First-principles data

Hf4Co3Ir [R-3m]; DFT (r2SCAN); resistivity × MFP, worst axis 20.3 ×10⁻¹⁶ Ω m²; current spin polarization 37 %